First-principles data

compound & symmetry & system & functional & remark & result \\
\hline
LiSePS & Pm & - & PBEsol & - & atomic volume 18.4 Å³ per atom \\
Ti6GaO & R-3 & - & rev-vdW-DF2 & - & theoretical band gap E$_{g}$ 0.00 eV \\
4Hb-TaS2 & P63/mmc & - & r2SCAN+D3(BJ)-ATM & - & electronic density of states near the Fermi level (within about 0.4 eV) 0.515 states/eV per atom \\
Sr2AlO3H & I4mm & -3% biaxial strain in the (110) plane & PBEsol & - & min. optical phonon freq. at Γ (imag. as negative) 128.8 cm⁻¹; average ε$_{∞}$ 3.933; static refractive index n(0) averaged over directions 1.983 \\
MgYPd4 & F-43m & - & HSEsol & without LO-TO splitting & highest phonon wavenumber at q = 0 (without LO–TO splitting) 302 cm⁻¹ \\
ZrMnCoGe & F$\bar{4}$3m & +1.5% isotropic strain within the (001) plane & B3LYP+SOC & - & theoretical band gap E$_{g}$ 1.30 eV \\
TaNb$_{2}$Cr$_{2}$Mo & Cmmm & -2.4% isotropic strain within the (010) plane & HSE06 & - & theoretical band gap E$_{g}$ 0.00 eV \\
HfNiGe & P63mc & - & PBEsol & - & formation enthalpy -0.79 eV per atom \\
CuNb$_{2}$Sb$_{3}$ & P$\bar{4}$m2 & +0.75% [001] uniaxial strain & r2SCAN+SOC & - & atomic volume 19.9 Å³ per atom \\
LiMgSeCl & R3m & - & PBEsol & - & incompressibility 31 GPa \\
wolframite-type GaTaO$_{4}$ & P2/c & -0.5% [100] uniaxial strain & r2SCAN & - & atomic volume 10.6 Å³ per atom \\
TiSiC$_{2}$ & P$\bar{4}$m2 & - & HSE12s & - & theoretical lowest direct band-gap energy E$_{dir}$ 1.031 eV \\
Pb$_{4}$Cd$_{2}$Se$_{3}$S$_{3}$ & C2 & - & mBJ & - & theoretical band gap E$_{g}$ 1.22 eV \\
Ag$_{2}$B & Fm$\bar{3}$m & - & PBEsol+D3(BJ) & - & electronic density of states near the Fermi level (within about 0.4 eV) 0.407 states/eV per atom \\
CoPtB$_{2}$ & Amm2 & - & PBEsol & - & min. optical phonon freq. at Γ (imag. as negative) 174.7 cm⁻¹ \\
Tl2HfCl2Br4 & C2/m & - & DD-r2SCANH & - & theoretical band gap E$_{g}$ 5.26 eV \\